| Formula | Symmetry | Theory | SOC-induced valence-band spin splitting [meV] | Valence-band linear Rashba/Dresselhaus spin-splitting coefficient [eV Å] | Energy separation of the spin-split conduction bands [meV] | Spin-splitting parameter α of the conduction band [eV Å] |
|---|---|---|---|---|---|---|
| SrCa2MgF8 | P2/m | r2SCAN+SOC | 0.00 | 0.00 | 0.00 | 0.00 |
| triclinic Tl₂BiAuCl₆ | P1 | r2SCAN+SOC | 12 | 0.09 | 18 | 0.37 |